Calculations on ordered Sr$_3$Al$_{0.5}$In$_{0.5}$N$_3$ [#174] with DFT-r2SCAN (remark: doubtful: it includes the strain energy of another functional's geometry) yield an excess enthalpy over a mechanical mixture of P63/m Sr$_3$AlN$_3$ and P63/m Sr$_3$InN$_3$ of 5.874 meV/atom.